La3N2 (No. 166) by r2SCAN+rVV10 => La 5d partial density of states at the Fermi level per eV per La atom 0.70, La 4f partial density of states at the Fermi level per eV per La atom 0.098, N 2p partial density of states at the Fermi level per eV per N atom 0.12
Mn3Ta3N (No. 109) by r²SCAN => Ta 5d partial density of states at the Fermi level per eV per Ta atom 0.35, Mn 3d partial density of states at the Fermi level per eV per Mn atom 0.49, N 2p partial density of states at the Fermi level per eV per N atom 0.061
Cu5Ba2Si4 (No. 12) by r²SCAN => Ba 5d partial density of states at the Fermi level per eV per Ba atom 0.43, Cu 3d partial density of states at the Fermi level per eV per Cu atom 0.099, Si 3p partial density of states at the Fermi level per eV per Si atom 0.36
In2IrSr (No. 63) by r²SCAN => Sr 4d partial density of states at the Fermi level per eV per Sr atom 0.32, Ir 5d partial density of states at the Fermi level per eV per Ir atom 0.49, In 5s partial density of states at the Fermi level per eV per In atom 0.052, In 5p partial density of states at the Fermi level per eV per In atom 0.45
Ga6Mn6Sc (No. 44) by r²SCAN => Sc 3d partial density of states at the Fermi level per eV per Sc atom 0.63, Mn 3d partial density of states at the Fermi level per eV per Mn atom 0.57, Ga 4s partial density of states at the Fermi level per eV per Ga atom 0.033, Ga 4p partial density of states at the Fermi level per eV per Ga atom 0.24
SrPdCuSbAs (P4/nmm) by r²SCAN => As 4p partial density of states at the Fermi level per eV per As atom 0.35
In5Au3Ba2 (No. 72) by r²SCAN => Ba 5d partial density of states at the Fermi level per eV per Ba atom 0.63, Au 5d partial density of states at the Fermi level per eV per Au atom 0.096, In 5s partial density of states at the Fermi level per eV per In atom 0.064, In 5p partial density of states at the Fermi level per eV per In atom 0.54
Ca2YHfAs4 (P2/m) by r²SCAN => Ca 3d partial density of states at the Fermi level per eV per Ca atom 0.15, Y 4d partial density of states at the Fermi level per eV per Y atom 0.15, Hf 5d partial density of states at the Fermi level per eV per Hf atom 0.14, As 4s partial density of states at the Fermi level per eV per As atom 0.004, As 4p partial density of states at the Fermi level per eV per As atom 0.47
CaPd2In4 (Pnma) by r²SCAN => Ca 3d partial density of states at the Fermi level per eV per Ca atom 0.38, Pd 4d partial density of states at the Fermi level per eV per Pd atom 0.18, In 5s partial density of states at the Fermi level per eV per In atom 0.081, In 5p partial density of states at the Fermi level per eV per In atom 0.40
Rh5LaP3 (No. 63) by r²SCAN => La 5d partial density of states at the Fermi level per eV per La atom 0.38, La 4f partial density of states at the Fermi level per eV per La atom 0.090, Rh 4d partial density of states at the Fermi level per eV per Rh atom 0.52, P 3p partial density of states at the Fermi level per eV per P atom 0.21
AgGe4Te5 (No. 139) by r2SCAN+rVV10 => Ag 4d partial density of states at the Fermi level per eV per Ag atom 0.18, Ge 4s partial density of states at the Fermi level per eV per Ge atom 0.10, Ge 4p partial density of states at the Fermi level per eV per Ge atom 0.10, Te 5s partial density of states at the Fermi level per eV per Te atom 0.012, Te 5p partial density of states at the Fermi level per eV per Te atom 0.38
Mn5Y2B4 (No. 69) by r²SCAN => Y 4d partial density of states at the Fermi level per eV per Y atom 0.41, Mn 3d partial density of states at the Fermi level per eV per Mn atom 0.59, B 2p partial density of states at the Fermi level per eV per B atom 0.12
Pt6CrMo (No. 123) by r²SCAN => Mo 4d partial density of states at the Fermi level per eV per Mo atom 0.85, Cr 3d partial density of states at the Fermi level per eV per Cr atom 0.87, Pt 5d partial density of states at the Fermi level per eV per Pt atom 0.61
HfAgAu6 (C2/m) by r²SCAN => Hf 5d partial density of states at the Fermi level per eV per Hf atom 1.04, Ag 4d partial density of states at the Fermi level per eV per Ag atom 0.048, Au 5d partial density of states at the Fermi level per eV per Au atom 0.091
MnY6Te2 (No. 189) by r2SCAN+rVV10 => Y 4d partial density of states at the Fermi level per eV per Y atom 0.66, Mn 3d partial density of states at the Fermi level per eV per Mn atom 0.23, Te 5s partial density of states at the Fermi level per eV per Te atom 0.006, Te 5p partial density of states at the Fermi level per eV per Te atom 0.039
LaMgPt2Zn2 (P-3m1) by r²SCAN => La 5d partial density of states at the Fermi level per eV per La atom 0.45, La 4f partial density of states at the Fermi level per eV per La atom 0.086, Pt 5d partial density of states at the Fermi level per eV per Pt atom 0.12, Zn 3d partial density of states at the Fermi level per eV per Zn atom 0.006